Simulation summary

| Compound | Space group | Functional | Result |
|---|---|---|---|
| Y3WO9B | P63, no. 173 | r²SCAN | maximum longitudinal piezoelectric stress coefficient 0.67 C m⁻²; maximum longitudinal piezoelectric strain coefficient 4.7 pC/N; maximum piezoelectric strain constant in shear 11.0 pC/N; abs(dh) 2.2 pC/N; longitudinal g_max 33.2 mV m/N; largest squared electromechanical coupling coefficient for thickness vibration 1.6 % |
| CuGd3SiS7 | P63, no. 173 | r2SCAN and HSE06 | maximum longitudinal piezoelectric stress coefficient 1.22 C m⁻²; maximum longitudinal piezoelectric strain coefficient 21.5 pC/N; maximum piezoelectric strain constant in shear 24.9 pC/N; abs(dh) 3.3 pC/N; longitudinal g_max 117 mV m/N; largest squared electromechanical coupling coefficient for thickness vibration 8.9 % |
| half-Heusler BiNiLu | - | r²SCAN | maximum longitudinal piezoelectric stress coefficient 0.29 C m⁻²; maximum longitudinal piezoelectric strain coefficient 2.8 pC/N; maximum piezoelectric strain constant in shear 4.8 pC/N; abs(dh) 0.0 pC/N; longitudinal g_max 12.8 mV m/N; largest squared electromechanical coupling coefficient for thickness vibration 0.2 % |
| Ni4Zr3Sb2As2 | I-42m, no. 121 | r²SCAN | maximum longitudinal piezoelectric stress coefficient 0.12 C m⁻²; maximum longitudinal piezoelectric strain coefficient 1.0 pC/N; maximum piezoelectric strain constant in shear 2.3 pC/N; abs(dh) 0.0 pC/N; longitudinal g_max 4.9 mV m/N; largest squared electromechanical coupling coefficient for thickness vibration 0.0 % |
| Al3LaCaO7 | P21, no. 4 | r²SCAN | maximum longitudinal piezoelectric stress coefficient 0.55 C m⁻²; maximum longitudinal piezoelectric strain coefficient 6.7 pC/N; maximum piezoelectric strain constant in shear 20.9 pC/N; abs(dh) 0.8 pC/N; longitudinal g_max 61.7 mV m/N; largest squared electromechanical coupling coefficient for thickness vibration 1.6 % |
| YAgS2 | P3m1 | r²SCAN | maximum longitudinal piezoelectric stress coefficient 0.53 C m⁻²; abs(dh) 0.5 pC/N; largest squared electromechanical coupling coefficient for thickness vibration 2.2 %; largest thin-film piezoelectric coefficient e31,f 0.77 C m⁻² |
| CrZn2MgN4 | Pmn21, no. 31 | r²SCAN | maximum longitudinal piezoelectric stress coefficient 0.82 C m⁻²; maximum longitudinal piezoelectric strain coefficient 5.2 pC/N; maximum piezoelectric strain constant in shear 9.4 pC/N; abs(dh) 0.2 pC/N; longitudinal g_max 33.8 mV m/N; largest squared electromechanical coupling coefficient for thickness vibration 1.7 % |
| LiZn(CO3)(OH) | Pmn21, no. 31 | r²SCAN | maximum longitudinal piezoelectric stress coefficient 0.51 C m⁻²; maximum longitudinal piezoelectric strain coefficient 6.4 pC/N; maximum piezoelectric strain constant in shear 10.4 pC/N; abs(dh) 2.6 pC/N; longitudinal g_max 103 mV m/N; largest squared electromechanical coupling coefficient for thickness vibration 4.0 % |
| CdCu2GeTeS3 | Cm, no. 8 | r²SCAN | maximum longitudinal piezoelectric stress coefficient 0.24 C m⁻²; maximum longitudinal piezoelectric strain coefficient 4.0 pC/N; maximum piezoelectric strain constant in shear 6.2 pC/N; abs(dh) 0.6 pC/N; longitudinal g_max 36.3 mV m/N; largest squared electromechanical coupling coefficient for thickness vibration 0.4 % |
| CdCu2GeTe2S2 | C2, no. 5 | r²SCAN | maximum longitudinal piezoelectric stress coefficient 0.07 C m⁻²; maximum longitudinal piezoelectric strain coefficient 1.6 pC/N; maximum piezoelectric strain constant in shear 3.6 pC/N; abs(dh) 0.3 pC/N; longitudinal g_max 12.3 mV m/N; largest squared electromechanical coupling coefficient for thickness vibration 0.0 % |
| GaNdBaO4 | P212121, no. 19 | r²SCAN | maximum longitudinal piezoelectric stress coefficient 0.04 C m⁻²; maximum longitudinal piezoelectric strain coefficient 0.6 pC/N; maximum piezoelectric strain constant in shear 3.1 pC/N; abs(dh) 0.0 pC/N; longitudinal g_max 3.5 mV m/N; largest squared electromechanical coupling coefficient for thickness vibration 0.0 % |
| ordered WSe0.5S1.5 | Pm, no. 6 | r2SCAN+rVV10 and r2SCAN | maximum longitudinal piezoelectric stress coefficient 0.35 C m⁻²; maximum longitudinal piezoelectric strain coefficient 2.1 pC/N; maximum piezoelectric strain constant in shear 4.0 pC/N; abs(dh) 1.2 pC/N; longitudinal g_max 22.5 mV m/N; largest squared electromechanical coupling coefficient for thickness vibration 0.4 % |